First-principles data

Q: What does PET-OMat-S (machine-learned potential) give for Rb substituting for K in KCuH3 (I4/mcm) (1 in 8)?
A: The substitution energy is 0.18 eV.

Q: What does TPSS give for Ag_Cu in fcc copper (1 out of 27) (remark: doubtful: it includes the strain energy of another functional's geometry)?
A: The substitution energy is 0.49 eV.

Q: What does DFT-LDA give for Ge substituting for Al in NaAlSi (P4/nmm) (1 in 8) (remark: doubtful: it includes the strain energy of another functional's geometry)?
A: The substitution energy is 0.63 eV.

Task: estimate the GGA-PBE result for N_C (next to 3 Si and 1 Ta) in TaSiC2 (P63mc, #186) (1 out of 16).
Answer: substitution energy -0.78 eV

Task: estimate the MACE-MPA-0 (machine-learned potential) result for P_Si (next to 1 C) in Si4CGe3 (R3m, #160) (1 out of 16).
Answer: substitution energy -0.19 eV

Q: What does TPSS give for Br_Cl in a sheet of cadmium(II) chloride (CdCl2) (1 out of 24) (remark: doubtful: it includes the strain energy of another functional's geometry)?
A: The substitution energy is 0.25 eV.

Q: What does GGA-PBEsol give for Ir substituting for Ru in TaRuSb (F-43m) (1 in 8) (remark: doubtful)?
A: The substitution energy is 0.28 eV.

Task: estimate the r2SCAN meta-GGA result for Br substituting for Se (site 1 of 2) in Mg2SSe (P3m1) (1 in 8) (remark: doubtful: it includes the strain energy of another functional's geometry).
Answer: substitution energy 2.14 eV

Q: What does TPSS give for Hg_Ag (9-fold site) in Ag5O6I (R-3c, #167) (1 out of 10) (remark: doubtful: it includes the strain energy of another functional's geometry)?
A: The substitution energy is -0.09 eV.

Task: estimate the PET-OMAD-S (machine-learned potential) result for In substituting for Mo (site 2 of 2) in MoN (P63/mmc) (1 in 16).
Answer: substitution energy 3.03 eV

Q: What does GGA-PBE give for Ni_Co in IrCoCu2Al4 intermetallic (Cmm2, #35) (1 out of 4)?
A: The substitution energy is 0.24 eV.

Q: What does PW91 give for Y_Ba (site 2 of 2) in barium hafnium tin oxide (Ba3Hf2SnO9) (P4/mmm, #123) (1 out of 6) (remark: doubtful: it includes the strain energy of another functional's geometry)?
A: The substitution energy is 0.48 eV.

Q: What does GGA-PBE give for Br_I in NaCl-type caesium iodide (1 out of 16) (remark: doubtful: it includes the strain energy of another functional's geometry)?
A: The substitution energy is -0.36 eV.

Q: What does r2SCAN meta-GGA give for Ga_Si in α-tungsten silicide (1 out of 18) (remark: doubtful: it includes the strain energy of another functional's geometry)?
A: The substitution energy is 0.55 eV.

Task: estimate the DFT-LDA result for In_Al in PtCuAl4 intermetallic (I422, #97) (1 out of 16).
Answer: substitution energy 0.60 eV

Task: estimate the MACE-MPA-0 (machine-learned potential) result for N_O (next to 6 Mg) in ordered Mg0.75Zn0.25O (R-3m, #166) (1 out of 36).
Answer: substitution energy 4.96 eV

Task: estimate the r2SCAN meta-GGA result for Ge_Ga (site 3 of 3) in Ga3Al2As4Sb (Cm, #8) (1 out of 9) (remark: doubtful: it includes the strain energy of another functional's geometry).
Answer: substitution energy 1.42 eV

Q: What does PET-OMAD-S (machine-learned potential) give for B_C (next to 3 Mo and 3 Nb) in niobium tungsten molybdenum carbide (NbWMoC3) (P3m1, #156) (1 out of 12)?
A: The substitution energy is 0.61 eV.

Task: estimate the GGA-PBEsol result for Br_Se (next to 1 Mg and 3 Zn) in ordered Mg0.5Zn0.5Se (P3m1, #156) ((0001)-oriented, in-plane biaxial strain of -0.8%, 1 of 18 sites doped).
Answer: substitution energy 1.21 eV

Q: What does GGA-PBEsol give for Ga_Ge (next to 1 Ge and 3 Si) in ordered Ge0.75Si0.25 (R3m, #160) (1 out of 21) (remark: doubtful)?
A: The substitution energy is 0.35 eV.

Task: estimate the PET-OMAD-S (machine-learned potential) result for N substituting for C (next to 6 Nb) in HfNbAlC (P-3m1) (1 in 8).
Answer: substitution energy -1.03 eV

Task: estimate the GGA-PBE result for Al substituting for Ge (4-fold site) in CaBe2Ge2 (Cmme) (1 in 12).
Answer: substitution energy 0.03 eV

Task: estimate the WC result for Sb_Se in WMo3Se2Te6 (Imm2, #44) (1 out of 4) (remark: doubtful: it includes the strain energy of another functional's geometry).
Answer: substitution energy 1.69 eV

Task: estimate the r²SCAN+rVV10 result for As substituting for Si (next to 1 Ge and 3 Si) in GeSi2 (P-3m1) (under -1.2% of biaxial strain in the (0001) plane ({111} on the underlying cubic axes), 1 in 36).
Answer: substitution energy 0.52 eV

Q: What does PBE+D3(BJ) give for Si_As (site 1 of 2) in Ga2Al2As3Sb (C2, #5) (1 out of 12) (remark: doubtful: it includes the strain energy of another functional's geometry)?
A: The substitution energy is 1.50 eV.

Q: What does r2SCAN meta-GGA give for Ag substituting for Pd in PdNiGaAs (Pmn21) (1 in 8)?
A: The substitution energy is 1.54 eV.

Q: What does SevenNet-l3i5 (machine-learned potential) give for Ga_Sn in ordered Sn0.125Si0.375Ge0.5 (P-43m, #215) (1 out of 4)?
A: The substitution energy is -0.09 eV.

Q: What does GGA-PBEsol give for Cl_S (next to 1 Cd and 3 Mg) in ordered Mg0.5Cd0.5S (R3m, #160) (1 out of 14)?
A: The substitution energy is 0.97 eV.

Task: estimate the DFT-LDA result for Ti_Nb in NbRu2Al intermetallic (Fm-3m, #225) (1 out of 8) (remark: doubtful: it includes the strain energy of another functional's geometry).
Answer: substitution energy -0.78 eV

Task: estimate the PET-MAD-S 1.6+D3(BJ) (machine-learned potential) result for Rb_Cs in cesium cadmium arsenide (CsCd4As3) (P4/mmm, #123) (1 out of 4).
Answer: substitution energy 0.21 eV

Q: What does PBE+D3(BJ) give for P_S (site 2 of 2) in SnSSe (P3m1, #156) (1 out of 8)?
A: The substitution energy is 1.86 eV.

Q: What does MACE-MPA-0+D3(BJ) (machine-learned potential) give for Cl_S (next to 3 W) in ordered Mo0.5W0.5S2 (P-6m2, #187) (1 out of 16)?
A: The substitution energy is 0.61 eV.